First-principles data

PBEsol predicts that La3In4Ge in I4/mcm, tetragonal has a fully quasi-harmonic average linear thermal expansivity at 300 K using the PBEsol functional of 14.4 ×10⁻⁶ K⁻¹, a degree of compensation of positive thermal expansion by NTE modes at T = 300 K, calculated with PBEsol of 0.0 % and a PBEsol thermal expansion mismatch with 21 × 10⁻⁶/K (average linear coefficient at 300 K) of 7.6 ×10⁻⁶ K⁻¹.